Calculated properties

Task: estimate the HSE06 result for Cu2Zn3O5 (space group R3m).
Answer: calculated band gap 0.00 eV

Task: estimate the r²SCAN result for Mo6Sn2O (space group P-3m1).
Answer: volume 15.5 Å³ per atom

Task: estimate the MS2 result for Ca2ZnNi2 (space group Immm) (+1.6% biaxial strain parallel to (100), zero out-of-plane strain).
Answer: calculated band gap 0.00 eV

Task: estimate the SevenNet-l3i5 (machine-learned potential) result for CaFe2S4 (space group I4/m) (remark: without LO-TO splitting).
Answer: top optical phonon 483 cm⁻¹

Q: What does PET-OMat-S (machine-learned potential) give for ZnZrRuRh (space group F-43m)?
A: The lowest optical phonon at the zone centre (negative if imaginary) is 154.0 cm⁻¹.

Task: estimate the PBEsol result for barium hexafluorogermanate (BaGeF6) (space group Fm-3m) (with the lattice vectors of BaSnF6) (remark: without LO-TO splitting).
Answer: top optical phonon 567 cm⁻¹

Task: estimate the optB88-vdW result for Ta3NbPt (space group Cm).
Answer: density of states within about 0.4 eV of the Fermi level 0.859 states/eV per atom

Task: estimate the r²SCAN result for Co2Pt2NiAl (space group P4mm).
Answer: lowest optical phonon at the zone centre (negative if imaginary) 72.70 cm⁻¹

Task: estimate the HSE06 result for LaFe2Ge2 (space group I4/mmm) (-0.8% uniaxial strain along [100]).
Answer: density of states within about 0.2 eV of the Fermi level 0.318 states/eV per atom, energy relative to the unstrained cell 0.769 meV/atom and uniaxial stress, positive in tension -1.825 GPa

Task: estimate the SCAN result for Ba2AuInO4 (space group P4/mmm) (remark: doubtful: it includes the strain energy of another functional's geometry).
Answer: energy of formation -2.17 eV per atom

Task: estimate the r²SCAN result for VFePtPd (space group I-4m2) (remark: doubtful).
Answer: lowest optical phonon at the zone centre (negative if imaginary) 136.3 cm⁻¹

Q: What does HSE06 give for NaLaAuSb (space group F-43m)?
A: The calculated band gap is 0.41 eV.

Task: estimate the rVV10 result for Ti2SSeTe2 (space group P3m1).
Answer: lowest optical phonon at the zone centre (negative if imaginary) 16.53 cm⁻¹

Task: estimate the GFN1-xTB (tight binding) result for Mo3S5Te (space group Cm) (remark: doubtful: it relaxed to a cell whose proportions differ from the given one's by over 8%).
Answer: volume 18.3 Å³ per atom

Task: estimate the HSE06 result for Na2AgCuSe2 (space group P-6m2).
Answer: bulk modulus 36 GPa

When GeO2 (rutile, P42/mnm) is measured, the band gap is 4.68 eV.
Q: What does DD-r2SCANH give for germanium dioxide (GeO2) (space group I41/amd)?
A: The calculated band gap is 5.91 eV.

Task: estimate the r²SCAN result for CaLi2SiSTe3 (space group Cm) (remark: without LO-TO splitting).
Answer: top optical phonon 497 cm⁻¹

Task: estimate the rVV10 result for BiSe2S3F (space group P1).
Answer: bulk modulus 20 GPa

Task: estimate the PBEsol result for ScZr4Zn (space group Cmmm) (remark: without LO-TO splitting).
Answer: top optical phonon 209 cm⁻¹

Q: What does LDA give for Ga2AlNAs2 (space group Cm)?
A: The energy of formation is -0.40 eV per atom.

Task: estimate the r²SCAN result for PbSi5C6 (space group P31m).
Answer: energy of formation -0.01 eV per atom

Q: What does r²SCAN give for CdCuZn2 (space group P4/mmm)?
A: The resistivity times mean free path, ρλ (along c) is 12.54 10⁻¹⁶ Ω m².

Q: What does PET-OMat-S (machine-learned potential) give for Rb3NbSe4 (space group I-43m)?
A: The energy of formation is -1.10 eV per atom.

Task: estimate the BLYP result for KTiF2Cl2 (space group P4/mmm).
Answer: net moment 0.17 μB per atom